Computed values

Q: What does DFT-r2SCAN give for tetragonal La<sub>2</sub>Ir<sub>3</sub>ZnSb<sub>4</sub> (P-4m2, tetragonal)?
A: The volume is 22.3 Å³ per atom.

Task: estimate the DFT-r2SCAN result for orthorhombic RaGeO<sub>3</sub> (P2<sub>1</sub>2<sub>1</sub>2<sub>1</sub>, orthorhombic).
Answer: volume 18.1 Å³ per atom

Task: estimate the DFT-r2SCAN result for cubic Ag<sub>4</sub>Ru<sub>6</sub>O<sub>19</sub> (I23, cubic).
Answer: volume 12.8 Å³ per atom

Q: What does DFT-r2SCAN give for tetragonal V<sub>2</sub>Ru (I4/mmm, tetragonal)?
A: The volume is 13.2 Å³ per atom.